Calculated properties

* Ti3Mo2Cu5 (P3m1, No. 156): DFT (PBEsol) DOS near E_F (about ±0.2 eV) 0.959 states/eV per atom
* SnGe3 (R3m, No. 160), +1.5% [0001]/[1-100] shear strain: DFT (PBE) DOS near E_F (about ±0.2 eV) 0.080 states/eV per atom, strain energy E_s 0.579 meV per atom, σ_shear 0.453 GPa
* WC (R3m): rev-vdW-DF2 DOS near E_F (about ±0.2 eV) 0.425 states/eV per atom, mean Fermi velocity ⟨v_F⟩ 4.461 10⁵ m/s
* HfZrCN (R3m, No. 160), under biaxial strain of -1% in the (0001) plane: PW91 (remark: doubtful: the k-mesh, or the interpolation on it, may be too coarse) DOS near E_F (about ±0.2 eV) 0.244 states/eV per atom, mean Fermi velocity ⟨v_F⟩ 8.399 10⁵ m/s
* CoAl (P3m1, No. 156): DFT (PBE) DOS near E_F (about ±0.2 eV) 0.891 states/eV per atom, mean Fermi velocity ⟨v_F⟩ 2.425 10⁵ m/s, degree of spin polarisation around E_F -43.83 %, largest on-site spin moment 1.291 μ_B
* TiSeN2S (I-4m2, No. 119), keeping the HfSeN2S lattice: DFT (PBE) DOS near E_F (about ±0.2 eV) 0.735 states/eV per atom
* rutile FeF2 (P42/mnm), on the lattice of ZnF2: DFT (PBE) DOS near E_F (about ±0.2 eV) 0.976 states/eV per atom, degree of spin polarisation around E_F -100 %, largest on-site spin moment 3.575 μ_B [experiment: unstrained FeF2 (P42/mnm): ordered moment 4 μB (for Fe, 23 K)]
* D019 YAl3: DFT (LDA) (remark: doubtful) DOS near E_F (about ±0.2 eV) 0.346 states/eV per atom
* TiIrCo2 (P4/mmm), +1% biaxial strain in the (110) plane: optB88-vdW DOS near E_F (about ±0.2 eV) 1.144 states/eV per atom, mean Fermi velocity ⟨v_F⟩ 2.937 10⁵ m/s
* Hf2Zr3N5 (I4/mmm): DFT (PBE) DOS near E_F (about ±0.2 eV) 0.321 states/eV per atom
* TlBi2 (P6/mmm, No. 191): DFT (r2SCAN) DOS near E_F (about ±0.2 eV) 0.471 states/eV per atom, mean Fermi velocity ⟨v_F⟩ 10.63 10⁵ m/s
* CoPtFe (P3m1, No. 156): WC DOS near E_F (about ±0.2 eV) 1.187 states/eV per atom, mean Fermi velocity ⟨v_F⟩ 2.742 10⁵ m/s, degree of spin polarisation around E_F -62.55 %, largest on-site spin moment 2.705 μ_B
* rutile VO2: LAK DOS near E_F (about ±0.2 eV) 0.424 states/eV per atom, degree of spin polarisation around E_F 100 %, largest on-site spin moment 1.119 μ_B
* Al5N3As2 (I-4m2, No. 119): LAK DOS near E_F (about ±0.2 eV) 0.066 states/eV per atom
* Ag2MgHfSe4 (P-3m1, No. 164): DFT (PBEsol) DOS near E_F (about ±0.2 eV) 0.451 states/eV per atom
* TiTaCSn (P3m1): DFT (PBEsol) DOS near E_F (about ±0.2 eV) 0.795 states/eV per atom
* HfTa2 (Fd-3m, No. 227): DFT (LDA) DOS near E_F (about ±0.2 eV) 2.155 states/eV per atom
* HfNbSnO6 (Imm2, No. 44): optB88-vdW+U DOS near E_F (about ±0.2 eV) 0.146 states/eV per atom
* TaSbSe5 (I4mm): DFT (LDA) DOS near E_F (about ±0.2 eV) 0.472 states/eV per atom
* Al2CuSn (P4mm, No. 99): DFT (r2SCAN) DOS near E_F (about ±0.2 eV) 0.300 states/eV per atom
* TiMnB (Fmmm, No. 69): DFT (PBE) DOS near E_F (about ±0.2 eV) 0.764 states/eV per atom
* Ru5Ni2Pt (Pm), at 6 GPa: DFT (r2SCAN) DOS near E_F (about ±0.2 eV) 1.231 states/eV per atom
* Pt3NiAl4 (R3, No. 146), +1% (0001) biaxial strain, out-of-plane dimension fixed: DFT (r2SCAN) DOS near E_F (about ±0.2 eV) 0.187 states/eV per atom, strain energy E_s 3.882 meV per atom, average in-plane normal stress (+ tensile, − compressive) 4.289 GPa
* Cu: DFT (PBEsol) DOS near E_F (about ±0.2 eV) 0.299 states/eV per atom, mean Fermi velocity ⟨v_F⟩ 10.85 10⁵ m/s
* V4Fe4CO (Pmmm): DFT (PBEsol) (remark: doubtful) DOS near E_F (about ±0.2 eV) 1.179 states/eV per atom, degree of spin polarisation around E_F -27.79 %, largest on-site spin moment 2.005 μ_B
* CoPdNi6 (P4/mmm, No. 123): DFT (PBEsol) DOS near E_F (about ±0.2 eV) 1.387 states/eV per atom, degree of spin polarisation around E_F -74.37 %, largest on-site spin moment 1.769 μ_B
* TiNbSi4 (F222, No. 22), under biaxial strain of -2.4% in the (010) plane: DFT (PBE) DOS near E_F (about ±0.2 eV) 0.262 states/eV per atom, strain energy E_s 26.45 meV per atom, average in-plane normal stress (+ tensile, − compressive) -12.62 GPa
* Co3Ni3Cd2N2 (P4mm, No. 99): DFT (r2SCAN) DOS near E_F (about ±0.2 eV) 0.452 states/eV per atom, degree of spin polarisation around E_F -27.68 %, largest on-site spin moment 1.300 μ_B
* ZrTi3Si2Ge2 (Pm, No. 6), -1.5% (001) biaxial strain, out-of-plane dimension fixed: DFT (r2SCAN) DOS near E_F (about ±0.2 eV) 0.348 states/eV per atom, strain energy E_s 8.419 meV per atom, average in-plane normal stress (+ tensile, − compressive) -5.566 GPa
* RuNiTi2 (P4/mmm), on the lattice of RuNiAl2: DFT (PBE) DOS near E_F (about ±0.2 eV) 0.961 states/eV per atom, mean Fermi velocity ⟨v_F⟩ 3.068 10⁵ m/s
* InGaN2 (P4/mmm): LAK (remark: doubtful) DOS near E_F (about ±0.2 eV) 0.045 states/eV per atom
* Ga2TeS (P4/mmm), at 1 GPa: DFT (PBE) DOS near E_F (about ±0.2 eV) 0.314 states/eV per atom, mean Fermi velocity ⟨v_F⟩ 9.456 10⁵ m/s